* bare W(110), reaction MoO2Cl2 → MoO2Cl* + Cl* at a full inhibitor layer of butylphosphonic acid (bound by BuPO3H2 → PC4H10O3* + ½ H2; 5.4 per nm²), 1.48 nm² cell: optB88-vdW//r²SCAN+rVV10 (remark: not checked against measurements; an inhibitor lifts off the surface, over an unknown barrier; from a constrained structure, not a true saddle; includes a rearrangement of the surface; the inhibitors move aside, over an unknown barrier; the top may be a constrained point on the way into the layer) apparent barrier (transition state vs. separated reactants) 0.36 eV
* amorphous SiO2 surface bearing 4.1 OH groups per nm², reaction [C2H5O]* + MoCl5 → Cl* + [C2H5O]MoCl4 at a full inhibitor layer of ethanol (bound by EtOH + OH* → C2H5O* + H2O; 3.4 per nm²), surface cell area 1.45 nm²: HSE06-D3(BJ)//r²SCAN+rVV10 (remark: not checked against measurements; one patch of a glass that a learned potential made; the slab has a lower form) apparent barrier (transition state vs. separated reactants) 0.35 eV, E_a from the adsorbed state 1.16 eV, ΔE_rxn (separated reactants → adsorbed products) -0.92 eV, E(separated products) − E(separated reactants) -0.03 eV
* clean molybdenum (110) surface, reaction MoO2Cl2 → MoO2Cl* + Cl* at a full inhibitor layer of phenol (bound by phenol → C6H5O* + ½ H2; 2.6 per nm²), surface cell area 1.54 nm²: r²SCAN+rVV10 (remark: not checked against measurements; from a constrained structure, not a true saddle) apparent barrier (transition state vs. separated reactants) 0.06 eV, E_a from the adsorbed state 1.14 eV
* bare C54-TiSi2(001), reaction MoCp2H2 → C10H11Mo* + H* (by C-H scission, with further changes of bonds; MoCp2H2 = bis(cyclopentadienyl)dihydridomolybdenum), 1.57 nm² cell: optB88-vdW//r²SCAN+rVV10 (remark: r2SCAN+rVV10 missed its lab check on barriers; a higher saddle may lie on the way; the slab has a lower form) apparent barrier (transition state vs. separated reactants) -1.66 eV
* bare TiN(100), reaction [C4H7O]* + Ru(chd)(CO)3 → [C4H7O]Ru(chd)(CO)2* + CO (Ru(chd)(CO)3 = tricarbonyl(1,3-cyclohexadiene)ruthenium) at a full inhibitor layer of butanal (bound by butanal → C4H7O* + ½ H2; 5.6 per nm²), less one molecule per cell,, 1.78 nm² cell: r²SCAN+rVV10 (remark: not checked against measurements) apparent barrier (transition state vs. separated reactants) 1.90 eV, ΔE_rxn (separated reactants → adsorbed products) 0.95 eV, E(separated products) − E(separated reactants) 1.03 eV
* clean copper (111) surface, reaction Ru(EtCp)(NC4H4) → Ru(NC4H4)* + EtCp* (Ru(EtCp)(NC4H4) = (ethylcyclopentadienyl)(pyrrolyl)ruthenium), surface cell area 0.88 nm²: RPBE//r²SCAN+rVV10 (remark: r2SCAN+rVV10 missed its lab check on barriers; crowded by its periodic images; the saddle may be that of another motion) apparent barrier (transition state vs. separated reactants) 3.39 eV
* amorphous sp²-bonded BN, reaction B-N + H2 → B-H + H-N of one molecule with one B-N bond, at one 1.44 Å bond picked as typical, with the attacked B bonded to 3 N, and the leaving N to 3 B at angles of 110° and 119° to the bond: PBE0-D3(BJ) on r²SCAN+rVV10 geometries (remark: barely checked against measurements; the glass is a bond-switching model; other bonds change too; probably about 0.2 eV too low, to judge by coupled cluster on molecules) E_TS (vs. free gas + empty glass) 1.82 eV, ΔE‡ relative to the molecule's lowest minimum beside the bond 1.90 eV
* amorphous Si3N4 with 4.3 NH2 and 4.3 NH per 100 Å² of surface, reaction [C4H7O2]* + MoO2Cl2 → Cl* + [C4H7O2]MoO2Cl at a full inhibitor layer of butanoic acid (bound by nPrCOOH + NH2* → C4H7O2* + NH3; 4.3 per nm²), less one molecule per cell,, surface cell area 1.16 nm²: HSE06-D3(BJ)//r²SCAN+rVV10 (remark: not checked against measurements; an unconfirmed saddle; its edge-sharing tetrahedra may be unusually reactive; one patch of a glass that a learned potential made; the slab has a lower form) apparent barrier (transition state vs. separated reactants) 0.74 eV, E_a from the adsorbed state 1.62 eV
* amorphous Al2O3 surface bearing 7.2 OH groups per nm², reaction Mo(CO)6 → Mo(CO)5* + CO at a full inhibitor layer of butylphosphonic acid (bound by BuPO3H2 + OH* → PC4H10O3* + H2O; 5.4 per nm²), less one molecule per cell,, surface cell area 1.11 nm²: HSE06-D3(BJ)//r²SCAN+rVV10 (remark: not checked against measurements; from a constrained structure, not a true saddle; one patch of a glass that a learned potential made; the reference layer relaxed to a lower form; the slab has a lower form) apparent barrier (transition state vs. separated reactants) 4.74 eV, E_a from the adsorbed state 5.36 eV
* amorphous TiO2 surface bearing 4.1 OH groups per nm², reaction O-H* + MoCl5 → O-MoCl4* + HCl at a full inhibitor layer of 3-hexyne (bound by hexyne + H* → C6H11*; 2.7 per nm²), surface cell area 1.46 nm²: rev-vdW-DF2//r²SCAN+rVV10 (remark: not checked against measurements; from a constrained structure, not a true saddle; one patch of a glass that a learned potential made) apparent barrier (transition state vs. separated reactants) 0.14 eV, E_a from the adsorbed state 0.80 eV, shift of the transition-state energy by the inhibitor, inhibited less uninhibited surface, each at its best site 0.85 eV
* clean ruthenium (0001) surface, reaction Hf(NEtMe)4 → C12H31HfN4* + H* (by C-H scission; Hf(NEtMe)4 = tetrakis(ethylmethylamido)hafnium) at a full inhibitor layer of acetylacetone (enol) (bound by Hacac → C5H7O2* + ½ H2; 2.5 per nm²), less one molecule per cell,, surface cell area 1.57 nm²: rev-vdW-DF2//r²SCAN+rVV10 (remark: not checked against measurements) apparent barrier (transition state vs. separated reactants) -0.33 eV, E_a from the adsorbed state 0.78 eV, shift of the transition-state energy by the inhibitor, inhibited less uninhibited surface, each at its best site 2.37 eV
* disordered RuO2 on Ru(0001) with an OH density of 3.8 nm⁻² (ruthenium native-oxide model), reaction WF6 → WF5* + F* (with further changes of bonds), surface cell area 1.57 nm²: RPBE//r²SCAN+rVV10 (remark: r2SCAN+rVV10 missed its lab check on barriers; its electronic state is in doubt; one patch of a glass that a learned potential made) apparent barrier (transition state vs. separated reactants) 0.69 eV
* ZnO(0001) (wurtzite, hydroxylated, bridging OH 5.6/nm²), reaction HfCl4 → HfCl3* + Cl*, surface cell area 1.08 nm²: rev-vdW-DF2//r²SCAN+rVV10 (remark: r2SCAN+rVV10 missed its lab check on barriers; the polar slab has an unscreened field) apparent barrier (transition state vs. separated reactants) -2.87 eV
* amorphous HfO2 surface bearing 6.7 OH groups per nm², reaction O-H* + HfCp(NMe2)3 → O-Hf(C5H5)(NMe2)2* + HNMe2 (HfCp(NMe2)3 = (cyclopentadienyl)tris(dimethylamido)hafnium) at a full inhibitor layer of 2,2,6,6-tetramethyl-3,5-heptanedione (enol) (bound by Hthd + OH* → C11H19O2* + H2O; 1.7 per nm²), less one molecule per cell,, surface cell area 1.19 nm²: HSE06-D3(BJ)//r²SCAN+rVV10 (remark: not checked against measurements; one patch of a glass that a learned potential made) apparent barrier (transition state vs. separated reactants) -1.09 eV, E_a from the adsorbed state 0.25 eV, shift of the transition-state energy by the inhibitor, inhibited less uninhibited surface, each at its best site 0.65 eV, ΔE_rxn (separated reactants → adsorbed products) -1.85 eV, E(separated products) − E(separated reactants) -1.69 eV
* hydroxylated m-ZrO2(-111), bridging OH coverage 4.5 nm⁻², reaction O-H* + MoO2Cl2 → O-MoOCl2(OH)*, surface cell area 1.33 nm²: r²SCAN+rVV10 (remark: this method missed its lab check on barriers) apparent barrier (transition state vs. separated reactants) -1.47 eV
* native oxide of tungsten, modeled as amorphous WO3 with 4.1 OH per nm², reaction O-H* + Hf(NMe2)4 → O-Hf(NMe2)3* + HNMe2 (Hf(NMe2)4 = tetrakis(dimethylamido)hafnium) at a full inhibitor layer of trimethoxy(propyl)silane (bound by Si(nPr)(OMe)3 + H* → SiC5H13O2* + CH4O; 2.0 per nm²), surface cell area 1.46 nm²: r²SCAN+rVV10 (remark: not checked against measurements; from a constrained structure, not a true saddle; one patch of a glass that a learned potential made) apparent barrier (transition state vs. separated reactants) 0.38 eV, shift of the transition-state energy by the inhibitor, inhibited less uninhibited surface, each at its best site 1.78 eV
* amorphous Ta2O5, reaction Ta-O + H2O → Ta-OH + H-O of one molecule with one Ta-O bond, at one 2.06 Å bond picked for a low transition state, with the attacked Ta bonded to 5 O, and the leaving O to 2 Ta at an angle of 139° to the bond: r²SCAN+rVV10 (remark: barely checked against measurements; a learned potential made the glass; other bonds change too; probably about 0.2 eV too low, to judge by coupled cluster on molecules; the search is unsure in glasses with a metal; the attacked bond doesn't fully break) E_TS (vs. free gas + empty glass) -0.46 eV
* amorphous InGaZnO4 with 6.9 OH per nm², reaction O-H* + SiHCl3 → O-SiHCl2* + HCl (first ligand exchange), 1.16 nm² cell: r²SCAN+rVV10 (remark: this method missed its lab check on barriers; a higher saddle may lie on the way; one patch of a glass that a learned potential made) ΔE‡ relative to separated reactants -0.78 eV, reverse activation energy relative to the adsorbed products 0.40 eV
* hydrogenated amorphous silicon, with 10% H (modelled as H12Si108), reaction Si-H + H2O → Si-OH + H2 of one molecule with one Si-H bond, at one 1.49 Å bond picked as typical, with the attacked Si bonded to H at 1.49, H at 1.49, Si at 2.30 and Si at 2.30 Å, and the leaving H to 1 Si: r²SCAN+rVV10 (remark: barely checked against measurements; a learned potential made the glass; some cells of the glass have a lower form; probably about 0.2 eV too low, to judge by coupled cluster on molecules) E_TS (vs. free gas + empty glass) 1.62 eV
* amorphous hydrogenated silicon carbonitride (a-SiCN:H) containing 21 at.% hydrogen (Si46N32C26H28 model), reaction Si-N + H2O → Si-OH + H-N of one molecule with one Si-N bond, for one 1.84 Å bond between the attacked Si (bound to 1 N, 3 C) and the leaving N (bound to 3 Si, at 84° and 132° to the bond), selected for a low-energy transition state: PBE0-D3(BJ) on r²SCAN+rVV10 geometries (remark: barely checked against measurements; the glass is a bond-switching model; this glass's gap and easiest reactions may be those of defects; probably about 0.2 eV too low, to judge by coupled cluster on molecules) E_TS (vs. free gas + empty glass) 0.00 eV, ΔE‡ relative to the molecule's lowest minimum beside the bond 0.44 eV